1. glassy GeSe, one H2O molecule, at one cell's bottleneck, in a ring of 8 Ge and 6 Se atoms, centred 2.29 Å from the nearest atom of the undisturbed glass, closest contact O to Ge 2.09 Å: r²SCAN+rVV10 (remark: a learned potential made the glass; a lower path may be missing) jump length across the barrier 1.2 angstrom, Δr$_{max}$ of the glass atoms (initial to final state of the jump) 2.4 angstrom, single-jump E$_a$ from the less stable side (coarser settings) 0.33 eV, E$_m$ of that single hop from its lower-energy site (coarser settings) 0.33 eV
2. lone Co adatom on two epitaxial Pt monolayers strained to the in-plane lattice of the underlying Ru(0001): transition-state theory on r²SCAN+rVV10 (remark: not checked against measurements; the adatom is metastable, as it's lower once it enters or rearranges the surface; the added element's arrangement is assumed; only a scale, as the barrier is under 3 kT) adatom hop rate per path along the easy diffusion direction at 400 °C 1.5e+11 s⁻¹
3. cubic yttrium oxide, complex of a N dopant on an O site and a F dopant on an O site (N$_{\mathrm{O}}$–F$_{\mathrm{O}}$), charge +1, spin 1/2, about C1 symmetry, nucleus: F with 4 Y at 2.33 to 2.53 Å, part of the defect, 2.96 Å from the atom with the most spin: r²SCAN on HSE06 geometries ∫(ρ↑ − ρ↓) dV over the atom's Voronoi cell 0.000 electrons
4. H/Nb(110) with 26.1 H atoms nm⁻² adsorbed on the originally clean surface, removal of one surface atom as Nb(g), 0.92 nm² slab cell: r²SCAN+rVV10 (remark: not checked against measurements; an upper bound) E$_{removal}$ (easiest site found, any ligands from the surface) 8.66 eV
5. reaction Zn(C2H5)2* → Zn(C2H5)* + C2H5* on Ir(111) precovered with 2.5 Me-amd per nm², 1.61 nm² cell, Me-amd: N,N'-dimethylacetamidinate: rev-vdW-DF2 (remark: this method missed its lab check on clean surfaces' barriers; an adsorbed state may be short-lived; the saddle is mainly another motion than the bond's breaking) forward activation barrier from the adsorbed reactant 0.05 eV
6. W-site Ti at the commensurate WSi$_2$(110)/TaN(0001) heterointerface, with tetragonal WSi$_2$ and Ta-terminated TaN of WC type, one solute per 0.71 nm² of interface, lattice-matched at 4:9 surface cells with a 0.2° twist, mismatch strain of 3.1% and 2.3% taken up by TaN: r²SCAN (remark: not checked against measurements; an idealized interface, with no sites tried inside the TaN; the host has moments that may be an artifact; the conductor would break within itself first) energy of segregation to the TaN free surface created by fracture, from a substitutional site in bulk WSi$_2$ (negative if exothermic) 0.90 eV
7. silicon carbide (SiC) [P6$_3$mc, #186], substitutional O on the C site at the (5,3) triple Shockley stacking fault on the (0001) plane, 4H, Zhdanov notation read toward the Si face, charge state 0, relative to the same defect on the bulk cubic site: PBEsol on rescaled r²SCAN geometries (VASP) (remark: not checked against measurements; a lower structure may be missing) site energy ΔE in a cubic stacking environment, 0.9 Å from the centre of the planar defect towards the cation-terminated face -0.382 eV, segregation energy E$_{seg}$ (negative if favorable) in locally cubic stacking, 1.6 Å from the fault center on the anion-face side -0.613 eV, segregation energy E$_{seg}$ (negative if favorable) in locally cubic stacking, 4.1 Å from the fault center on the anion-face side -0.644 eV
8. hafnium carbide (HfC) [Fm$\bar{3}$m, #225], Ni dissolved, chemical potentials bounded by the elemental phases or spontaneous vacancy formation, competing compounds not considered: r²SCAN (remark: this method missed its lab check; this route is in doubt) equilibrium E$_a$ for Hf-vacancy-assisted diffusion from the ground-state site, Hf-rich 13.80 eV, Q (V_Hf mechanism, equilibrium, C-rich, from the most stable site) 9.47 eV
9. silicon carbodiimide nitride (Si$_2$CN$_4$) [Aea2, #41], Sc dopant on a C site (Sc$_{\mathrm{C}}$), μ_Sc − μ_Sc(elemental) = -4.75 eV, μ_C − μ_C(elemental) = 0 eV: r²SCAN with HSE06 band edges (remark: the host itself is unstable; the chemical potentials are unsure; not converged with the cell's size; an unsure finite-size correction; not checked against measurements) formation energy E$_f$ of the defect with charge +3 for a Fermi level at the top of the valence band 0.93 eV, formation energy E$_f$ of the defect with charge -4 for a Fermi level at the top of the valence band 24.32 eV, formation energy E$_f$ of the defect with charge -5 for a Fermi level at the top of the valence band 30.32 eV
10. O interstitial near the amorphous SiO$_2$/amorphous InGaZnO$_4$ interface, within amorphous InGaZnO$_4$, 3.7 Å off interface 1, attached to 1 O in charge state q = +2, to 2 Ga and 1 In in charge state q = -2: HSE (remark: one site in one model; the defect moves or rebonds away from this site) net magnetic moment (spin only) in charge state 0 0.00 μ_B, d$_{min}$ of the O atom (bond to Ga, q = 0) 1.848 angstrom, IAO charge of the O atom, charge state 0 -0.80 e
11. O interstitial near the amorphous Al$_2$O$_3$/bixbyite In$_2$O$_3$(001) interface, 2.7 Å into the amorphous Al2O3 from interface 2, bonded to 1 Al + 1 In + 1 O at charge +2, bonded to 3 Al at charge -2, Fermi level at the VBM of bixbyite In2O3, against O2 molecules: HISS (remark: one site in one model; the defect moves or rebonds away from this site; its depth differs with its charge; not checked against measurements) ΔH$_f$ (q = -1) 4.20 eV
12. diamond cubic silicon [Fd$\bar{3}$m, #227], complex of a Ni interstitial defect and substitutional N (Ni$_{\mathrm{i}}$–N$_{\mathrm{Si}}$), net spin moment: 0 μB for charge +1, 1 μB for charge 0, metastable defect configuration for charge 0: DD-r²SCAN (remark: such values missed their lab check) vertical PL energy, conduction band electron captured by the defect at q = +1 0.58 eV, vertical electron photoionization energy of the defect in charge state 0 1.05 eV, vertical photoluminescence energy for hole capture at charge 0 0.10 eV, vertical hole photoionization energy of the defect in charge state +1 0.57 eV
13. rutile tin dioxide [P4$_2$/mnm, #136], complex of an O vacancy defect and a Ga dopant on a Sn site (Vac$_{\mathrm{O}}$–Ga$_{\mathrm{Sn}}$), charge +2, spin 1/2, about Cs symmetry, nucleus: Sn with 6 O at 2.02 to 2.21 Å, 2.21 Å from the atom with the most spin: PBEsol on HSE06 geometries (remark: the isotropic part lacks core polarization) Fermi contact term of the ¹¹⁹Sn hyperfine interaction 124 MHz, ¹¹⁹Sn dipolar hyperfine coupling T (A∥ = a$_{iso}$ + 2T) 3.19 MHz
14. the reaction CH3CH2C* → CH3CHC* + H* on Al/Cu-terminated η2-CuAl(001) (axes b < c < a): optB88-vdW//rev-vdW-DF2 (remark: the same calculation in rev-vdW-DF2 missed its lab check) forward activation barrier from the adsorbed reactant 1.11 eV
15. hexagonal lanthanum oxide [P$\bar{3}$m1, #164], Co dopant on a La site (Co$_{\mathrm{La}}$), charge +2, spin 3, about Cs symmetry, nucleus: O with 1 Co at 1.79 Å and 3 La at 2.60 to 2.77 Å, 1.79 Å from the atom with the most spin, mean of 2 alike: r²SCAN on HSE06 geometries (remark: a lower, rearranged state exists; in a test radical the isotropic part was over 25% off the all-electron value) isotropic ¹⁷O hyperfine constant A$_{iso}$ -15.6 MHz, A$_{dip}$(¹⁷O) (A∥ = A$_{iso}$ + 2A_dip) 1.93 MHz
16. hydroxylated monoclinic HfO$_2$($\bar{1}$11) surface (2.3 terminal OH/nm², 2.3 bridging OH/nm²), surface O atom (bonded to 2 H and Hf; donating an H bond to O; 0.1 Å above the adsorbate-free surface's top heavy atom) beside reacted 2,2,6,6-tetramethyl-3,5-heptanedione (enol) (split into C11H19O2 (on Hf) and H (on O)), coverage 0.57 × 10¹⁴ cm⁻²: r²SCAN+rVV10 (remark: other products may be lower) shortest O-H bond distance 0.96 angstrom, distance from O to its farthest bonded H neighbor 0.99 angstrom, O–Hf bond length 2.27 angstrom, H-to-acceptor separation in the H bond donated to oxygen 1.68 angstrom
17. H$_2$O$_2$* → OOH* + H* on Mo(110) precovered with 8.9 Cl/nm², slab cell with a surface area of 1.12 nm²: harmonic transition-state theory on r²SCAN+rVV10//rev-vdW-DF2 (remark: the same calculation in rev-vdW-DF2 missed its lab check on clean surfaces' barriers; only an estimate, as no saddle converged; may be too fast, as any rise to the separated fragments isn't counted; a reactant or product has no intact minimum) log10 γ (reaction probability per gas-phase collision with the surface, no blocking by the layer, 300 °C) -7.4
18. periclase (magnesium oxide), complex of a H interstitial defect and a Sc dopant on a Mg site (H$_{\mathrm{i}}$–Sc$_{\mathrm{Mg}}$), charge +1, spin 1/2, about C3v symmetry, nucleus: O with 1 H at 1.98 Å, 5 Mg at 2.08 to 2.23 Å and 1 Sc at 2.13 Å, 1.98 Å from the atom with the most spin, mean of 3 alike: HSE (remark: this charge is never the stable one) isotropic ¹⁷O hyperfine constant A$_{iso}$ -56.0 MHz, A$_{dip}$(¹⁷O) (A∥ = A$_{iso}$ + 2A_dip) -16.7 MHz, ¹⁷O quadrupole coupling constant 0.43 MHz, η 0.04, ∫(ρ↑ − ρ↓) dV over the atom's Voronoi cell 0.097 electrons, PAW-sphere s spin population of the atom 0.007 electrons
19. carbon (C) [Fd$\bar{3}$m, #227], substitutional Zr (Zr$_{\mathrm{C}}$), total magnetic moment 1 μB for q = +1 and 0 μB for q = 0: DD-r²SCAN (1+/0) defect level above the top of the valence band 0.62 eV, (1+/0) defect level below the bottom of the conduction band 4.97 eV
20. two-dimensional MoS$_2$ monolayer, one impact of a neutral 25 eV Kr atom, 0 K slab, normal-incidence trajectory whose line lies 1.44 Å and 1.89 Å from two S atoms at the top, taken at the projectile's force maximum: RPBE on r²SCAN geometries (remark: not checked against measurements; one trajectory, not a mean) E$_{pot}$ − E$_{pot}$(slab at rest, projectile at ∞) 10.29 eV
21. SiH$_2$I$_2$ on a ScSi(010) surface terminated by both Sc and Si atoms (indexed with c < a < b): detailed balance with unit sticking on r²SCAN+rVV10//rev-vdW-DF2 (remark: the same calculation in rev-vdW-DF2 missed its lab check on binding energies; an adsorbate has partly split; some starts fell apart, so it may be short-lived) log10 k$_{des}$ (s⁻¹) at 200 °C -18.2, log10 k$_{des}$ (s⁻¹) at 300 °C -12.2, log10 k$_{des}$ (s⁻¹) at 400 °C -8.0
22. an interstitial O2 molecule in amorphous In-Ga-Zn oxide (In:Ga:Zn = 2:1:2), at a site beside a void where it rests at charge 0 as a triplet O2 molecule, with O bonded to no metal, and O bonded to no metal: HISS (remark: a learned potential made the glass; not checked against measurements, and a related check on crystals missed; one site in one model) (1−/2−) defect level below the bottom of the conduction band 1.64 eV
23. beta-silicon nitride, Cd dopant on a Si site (Cd$_{\mathrm{Si}}$), defects of charge -2 at 1×10²⁰ cm⁻³, no scattering by free electrons or holes, mean over crystal directions: r²SCAN + T-matrix and Boltzmann transport (remark: this method missed its lab check on dopants that give free carriers; the defect's scattering is probably a little low; this method makes the pure crystal's conductivity far too high) phonon thermal conductivity at 300 K with defect-induced force-constant changes but no mass difference 73.9 W m-1 K-1
24. ferroelectric lithium niobate, Ba dopant on a Nb site (Ba$_{\mathrm{Nb}}$): HSE (remark: the host's gap is unsure) (3+/1+) defect level above the top of the valence band 1.68 eV, (3+/1+) defect level below the bottom of the conduction band 3.45 eV, (1+/1−) defect level above the top of the valence band 1.93 eV, (1+/1−) defect level below the bottom of the conduction band 3.20 eV, (1−/3−) defect level above the top of the valence band 2.33 eV, (1−/3−) defect level below the bottom of the conduction band 2.80 eV